hexagonal CaPd2Sn in P63/mmc by DFT (PBEsol) (remark: without LO-TO splitting) -> top zone-centre optical mode 219 cm-1
tetragonal Sc3Ir2Zn(101) slab in P4/mmm, d_slab = 6.1 Å by DFT (PBEsol) -> work function Φ 3.60 eV
monoclinic MgBeSe2(010) slab in Cm, d_slab = 9.6 Å by HISS -> IP 6.89 eV
Co2PdNi in P-6m2 by DFT (PBEsol) -> lowest zone-center optical phonon frequency (negative if imaginary) 95.53 cm-1